First-principles data

Bi1 Mo1 O4 (Cmcm) by DFT (r2SCAN) -> bulk modulus B 135 GPa